Computed values

Within PBEsol on HSE06 geometries, the Y–Hf complex (Y_Al–Hf_Al) in w-AlN (charge 0, spin 1/2, about C1 symmetry, nucleus: Al with 4 N at 1.88 to 1.89 Å, 5.31 Å from the atom with the most spin) (remark: the isotropic part lacks core polarization) is found to have a ²⁷Al isotropic hyperfine coupling constant of 26.9 MHz and a b(²⁷Al) = (A∥ − A_iso)/2 of 0.88 MHz.